CrTiCN in Pmmm by GGA-PBEsol => formation energy -0.78 eV per atom